Calculated properties

compound & space group & functional & remark & surface energy [J/m²] \\
\hline
Mg$_2$Os$_4$Si$_5$(101) slab & Ibam, No. 72 & r2SCAN meta-GGA & perhaps lowered by a distortion & 0.99 \\